DFT results

Calculations on K2MgH4(001) on Si(100) with r2SCAN+rVV10 yield a work of separation of 1.05 J/m², a shortest distance across of 1.73 Å and an interface dipole of -5.16 eV. Calculations on Au(110) on BiCuS2(001) with r2SCAN+rVV10 yield a shortest distance across of 2.40 Å and an interface dipole of 0.317 eV. With r2SCAN+rVV10 with HSE06 band edges, we obtain for a WTeS/MoTe2 van der Waals heterostructure (remark: this method failed a lab check: barrier for holes) a hole barrier from the lower sheet into the upper of 0.868 eV. With r2SCAN+rVV10, we obtain for I-42d CuBS2(110) on P63/mmc MoSe2(0001), fit 2 a work of separation of 0.285 J/m², a shortest distance across of 3.33 Å and an interface dipole of -0.0849 eV.